DFT results

According to transition-state theory on HSE06-D3(BJ)//r²SCAN+rVV10, the reaction MoF6 → MoF5* + F* (opening one of the surface's Si-N bonds) on a-Si$_{3}$N$_{4}$ slab terminated by NH$_{2}$ (4.3 nm⁻²) and NH (4.3 nm⁻²) (surface cell area 1.16 nm², p = 10 Pa) (remark: r2SCAN+rVV10 missed its lab check on sticking probabilities; its edge-sharing tetrahedra may be unusually reactive; one patch of a glass that a learned potential made; the slab has a lower form; with estimated vibrations) has an Arrhenius activation energy for reaction from the adsorbed state (250 °C) of 0.56 eV, a log10 of the forward rate constant from the adsorbed state (s⁻¹) at 250 °C of 7.6, a decadic logarithm of the reverse reaction rate constant, k in s⁻¹, at 250 °C of 0.1 and a log10 of the forward turnover frequency in s⁻¹ at 250 °C, neglecting the reverse reaction of 3.8. At the r²SCAN+rVV10 level, HfCp2Me2 adsorbed on bare monoclinic WO3(001) (associative (non-dissociative) adsorption at 0.92 nm⁻²) (remark: at best metastable, as a reacted form is lower in r2SCAN+rVV10) shows a slab deformation energy of 0.21 eV, an E$_{def}$(adsorbate) of 0.20 eV, an interaction energy of adsorbate and substrate frozen in their adsorbed geometries of -1.52 eV and a nonlocal correlation contribution to the adsorption energy (dispersion) of -0.59 eV. At the r²SCAN+rVV10 level, a parallel bilayer of PtSe2 on SnS2 in AbC BcA stacking (sites lettered from the bottom, anions in capitals, strained to a common lattice) (remark: not checked against measurements) shows a valence band edge position E$_{V}$ relative to E$_{vac}$ above the slab (at 0.16 of the path from Γ to M) of -5.928 eV, a layer-projected weight of the valence band maximum (VBM) on layer 1 from the bottom of 0.00 %, a layer-projected weight of the valence band maximum (VBM) on layer 2 from the bottom of 100 %, a conduction band minimum at M relative to the top vacuum level of -5.198 eV, a projected weight of the lowest-energy conduction band state on layer 1 from the bottom of 98 % and a projected weight of the lowest-energy conduction band state on layer 2 from the bottom of 2 %. According to transition-state theory on r²SCAN+rVV10, the reaction [C2H5O]* + HfCl4 → Cl* + [C2H5O]HfCl3 at a full inhibitor layer of ethanol (bound by EtOH + OH* → C2H5O* + H2O; 5.6 per nm²), less one molecule per cell, on Cu$_{2}$O(100) slab with 5.6 bridge-bonded OH per nm² (native Cu oxide model) (surface cell area 1.43 nm², p = 10 Pa) (remark: not checked against measurements; from a constrained structure, not a true saddle; with estimated vibrations) has an Arrhenius activation energy for reaction from the adsorbed state (250 °C) of 0.79 eV, a log10 of the prefactor of the reaction from the adsorbed state in s⁻¹ at 250 °C of 13.1, a log10 of the forward rate constant from the adsorbed state (s⁻¹) at 250 °C of 5.5 and a log10 of the reactive sticking probability at 250 °C of -2.2. At the r²SCAN+rVV10 level, a surface O atom (bonded to 3 Ru, and to Mg of the adsorbate; 0.1 Å above the adsorbate-free surface's top heavy atom) beside intact adsorbed MgCp2 on Ru(0001), with a quarter layer of O in hcp hollows (2×2) (coverage 0.99 per nm²) (remark: partly dissociated, with a bond stretched by over 18%) shows a length of the shortest oxygen–ruthenium bond of 2.05 Å, a distance from O to its farthest bonded Ru neighbor of 2.07 Å and an O–Mg(ads) bond length of 1.97 Å. At the r²SCAN+rVV10 level, a wurtzite-phase GaN(0001) layer between two iridium (111) contacts held at the same potential (8 cation layers thick, fcc Ir strained to match the film, abrupt interfaces, single domain, layers numbered along the polarization direction) (remark: not checked against measurements) shows a layer-resolved density of states at E$_{F}$ for cation layer 1 of 0.038 per eV per cation, a layer-resolved density of states at E$_{F}$ for cation layer 2 of 0.0036 per eV per cation, a layer-resolved density of states at E$_{F}$ for cation layer 3 of 0.00056 per eV per cation, a layer-resolved density of states at E$_{F}$ for cation layer 4 of 0.00018 per eV per cation, a layer-resolved density of states at E$_{F}$ for cation layer 5 of 0.00050 per eV per cation and a layer-resolved density of states at E$_{F}$ for cation layer 6 of 0.0029 per eV per cation. According to optB88-vdW//rev-vdW-DF2, the reaction cyclo[C(CHCH)CHCHCHCHCH]* + O* → cyclo[C(CCH)CHCHCHCHCH]* + OH* on Mo(110) (remark: the same calculation in rev-vdW-DF2 missed its lab check) has an E$_{a}$ relative to separately adsorbed reactants of 1.96 eV. According to r²SCAN+rVV10, a 6-atom Au cluster on monolayer WSe2 (lowest flat-lying form) (remark: the flat form isn't level) has a minimum Au-Au interatomic distance in the cluster of 2.63 Å, a min. distance to a surface selenium atom of 2.62 Å, a sum of the Bader charges of the cluster atoms of -0.20 e, a sum of the Hirshfeld spin moments of the cluster atoms of 0.0 μ_B and a cluster/support interaction energy with the isolated cluster kept at its adsorbed geometry (positive for attraction) of 2.39 eV. According to PBEsol, a substitutional lithium impurity at the copper site in θ-CuAl$_{2}$ (remark: not checked against measurements) has an algebraically smallest eigenvalue of P$_{ij}$, the elastic dipole tensor (positive if the crystal expands) of 0.6 eV, a P$_{2}$, elastic dipole tensor eigenvalue with P$_{1}$ ≤ P$_{2}$ ≤ P$_{3}$ (positive for expansion) of 1.6 eV and a largest principal value of the elastic dipole tensor (positive for lattice expansion) of 1.6 eV. According to PBEsol on r²SCAN geometries, lithium replacing rhodium at the intrinsic stacking fault on the (111) plane in Rh [Fm$\bar{3}$m] (remark: not checked against measurements) has a segregation energy at the site closest to the fault plane (negative = bound) of -0.231 eV. According to RPBE on rescaled r²SCAN geometries, an unsupported 1.75-nm-thick nanosheet with (100) faces, made of CoSi [P2$_{1}$3] (32 atomic layers, both surfaces Co/Si-terminated and cleaved 0.87 Å above the next Co/Si layer) (remark: functionals differ widely on its moments) has a maximum magnetic moment per atomic site of 0.24 μ_B, a lowest site magnetic moment (largest moment taken as positive) of -0.02 μ_B and a summed site magnetic moments Σm_i per 32-atom cell of 0.96 μ_B. According to ωB97M-V//r²SCAN+rVV10, SiH$_{3}$Cl adsorbed on clean Si(100)-(2×2), primitive cell, buckled dimers (associative (non-dissociative) adsorption at 0.85 nm⁻²) (remark: the same calculation in r2SCAN+rVV10 missed its lab check; at best metastable, as a reacted form is lower in r2SCAN+rVV10) has an adsorbate binding energy E$_{b}$ (more negative = stronger binding) of -0.63 eV. According to transition-state theory on ωB97M-V//r²SCAN+rVV10, the reaction O-H* + GaMe3 → O-GaMe2* + CH4 (first ligand exchange) on α-cristobalite SiO2(101) with 4.9 single silanols per nm² (1.63 nm² cell) (remark: r2SCAN+rVV10 missed its lab check on barriers) has a log10 of the number of barrier crossings per second per free site from the gas at 1 Torr, 100 °C of -0.6, a log10 of the number of barrier crossings per second per free site from the gas at 1 Torr, 200 °C of -0.4, a log10 of the number of barrier crossings per second per free site from the gas at 1 Torr, 300 °C of -0.2, a log10 of the number of barrier crossings per second per free site from the gas at 1 Torr, 400 °C of -0.1, a log10 of the rate coefficient in s⁻¹ for crossing the barrier out of the adsorbed state at 100 °C of 2.3 and a log10 of the rate coefficient in s⁻¹ for crossing the barrier out of the adsorbed state at 200 °C of 4.6. At the transition-state theory on PBE0-D3(BJ) on r²SCAN+rVV10 geometries level, one triplet O2 molecule in porous organosilicate glass (SiCOH) with a CH3:Si ratio of 2:3 (Si$_{27}$C$_{18}$O$_{45}$H$_{54}$ model) (remark: not checked against measurements; the glass is a bond-switching model; the search can miss sites where the gas takes an electron or reacts; may be far too high, as there is hardly a barrier; uncertain by an order of magnitude or more; a real film may be far more permeable; in some cells the top is approximate, as no saddle converged, or a lower path may be missing) shows a lg P at 25 °C (permeability P in mol/(m·s·Pa), dilute permeant, median over 5 cells) of -11.2, a lg P at 200 °C (permeability P in mol/(m·s·Pa), dilute permeant, median over 5 cells) of -11.7 and a lg P at 400 °C (permeability P in mol/(m·s·Pa), dilute permeant, median over 5 cells) of -11.9. At the B2GP-PLYP-D3(BJ)//ωB97X-D3(BJ) level, the gas-phase EI fragmentation SeHBr + e⁻ → [SeBr]⁺ + H + 2e⁻ (remark: not checked against measurements) shows an E$_{th}$ (thermochemical, 0 K) of 11.93 eV. According to DD-r²SCAN, interstitial H in zinc-blende InP [F-43m] (in its lowest form at each charge) has a relaxation volume of the defect with charge +1, electron chemical potential at the VBM of 13.9 Å3, a relaxation volume for q = +1, E$_{F}$ at the CBM of 27.9 Å3, a rate of change of the formation energy with equibiaxial tensile strain in (001), charge +1, Fermi level at the top of the valence band of -56 meV/%, a dE_f/dε for uniaxial stress ∥ [110] (ε > 0 in tension, q = +1, E$_{F}$ = E$_{VBM}$, min. over orientations) of -38 meV/% and a formation energy change per unit tensile strain under [110] uniaxial stress, highest value over orientations, q = +1, E$_{F}$ at the valence band maximum of -18 meV/%. At the PBE0-D3(BJ) level, the gas-phase reaction TiF4(py) → TiF4 + pyridine (py: pyridine) (remark: not checked against measurements) shows a reaction enthalpy for bond cleavage at 298 K of 78.7 kJ/mol and an entropy of reaction at 298 K and 1 bar of 145 J/(mol K). According to LAK on r²SCAN geometries, an O atom (bonded to 2 In and 1 Zn; 3.70 Å from the defect) at interstitial H (charge +1; as a hydroxyl; nearest metals Ga at 2.5 Å, Zn at 2.5 Å, Ga at 2.7 Å, Ga at 3.4 Å and In at 3.4 Å) in amorphous InGaZnO4 (cooled at 270 K/ps) (remark: such values missed their lab check; a learned potential made the glass) has a ¹⁷O quadrupolar coupling constant C_Q of 3.95 MHz. At the B2GP-PLYP-D3(BJ)//ωB97X-D3(BJ) level, the Sn⁺ + F⁻ ion-pair channel in gas-phase electron–SnF collisions (remark: not checked against measurements) shows an E$_{th}$ (thermochemical, 0 K) of 8.61 eV. According to HSE06, a substitutional gadolinium impurity at the silicon site in 3C-SiC [F$\bar{4}$3m] has a nearest-neighbor Gd-C distance (charge state +1) of 2.24 Å, a displacement of Gd from the lattice site in charge state +1 of 0.24 Å, a nearest-neighbor Gd-C distance (charge state 0) of 2.22 Å, a displacement of Gd from the lattice site in charge state 0 of 0.18 Å, a nearest-neighbor Gd-C distance (charge state -1) of 2.22 Å and a displacement of Gd from the lattice site in charge state -1 of 0.01 Å. At the CCSD(T)//ωB97X-D3(BJ) level, gas-phase negative ion formation via e⁻ + TaOCl$_{2}$ → TaCl$_{2}$⁻ + O (remark: not checked against measurements; a ground state's spin is unsure) shows an E$_{th}$ (thermochemical, 0 K) of 6.52 eV. According to RPBE//rev-vdW-DF2, an adlayer of OH on Si-terminated HfSi(210) (axes b < c < a) (1.07 nm² cell) (remark: not checked against measurements) has an E$_{f}$ per adsorbate at 0.9 nm⁻² (average, referenced to H$_{2}$O(g) and H$_{2}$(g)) of -0.97 eV, an E$_{f}$ per adsorbate at 3.7 nm⁻² (average, referenced to H$_{2}$O(g) and H$_{2}$(g)) of -0.95 eV, an E$_{f}$ per adsorbate at 7.5 nm⁻² (average, referenced to H$_{2}$O(g) and H$_{2}$(g)) of -0.67 eV and an E$_{f}$ per adsorbate at 9.4 nm⁻² (average, referenced to H$_{2}$O(g) and H$_{2}$(g)) of -0.57 eV. According to HSE06, a substitutional bromine impurity at the oxygen site in rutile TiO$_{2}$ [P4$_{2}$/mnm] (remark: the host's gap is unsure; this method missed its lab check) has a donor level (+/0) above E$_{v}$ of 3.23 eV and a donor level (+/0) below E$_{c}$ of 0.18 eV. At the r²SCAN+rVV10 level, N,N'-diisopropyl-N'',N''-dimethylguanidine adsorbed on bare Cu(111) (associative (non-dissociative) adsorption at 0.67 nm⁻²) (remark: this method missed its lab check) shows an adsorbate binding energy E$_{b}$ (more negative = stronger binding) of -1.44 eV.